First-principles data

bond cleavage in adsorbed CH₃Br yielding CH₃* + Br* on the Mo/Si termination of tetragonal MoSi₂(110) / rev-vdW-DF2 / transition-state C–Br bond length for the bond being broken 2.62 Å / imaginary frequency of the transition state (magnitude, rigid slab) 284 1/cm / q_Bader(ads) at the TS -0.40 e / ZPE(TS) − ZPE(reactant state) -0.11 eV